[MACE-MPA-0 (machine-learned potential)] MnSn₄Te₄Se (I4): elastic Debye temperature θD = 181.5 K
[DFT (PBEsol)] In₂MnTeO₈ (Cmmm): elastic Debye temperature θD = 495.9 K
[DFT (PBEsol)] Mg₂ScZn (P4mm): elastic Debye temperature θD = 375.6 K
[DFT (r2SCAN)] Y₂GaGe₂ (C2/m): elastic Debye temperature θD = 331.2 K
[DFT (PBEsol)] Pd8ZnIn2 (C2/m): elastic Debye temperature θD = 280.7 K
[CHGNet 0.3.0 (machine-learned potential)] ordered K₀.₅Na₀.₅H (P4/mmm): elastic Debye temperature θD = 277.9 K
[DFT (PBEsol)] TiTa5W6 (Immm): elastic Debye temperature θD = 275.1 K
[PBEsol+D3(BJ)] ordered Mg₀.₂₅Cd₀.₇₅S (P-43m): elastic Debye temperature θD = 217.9 K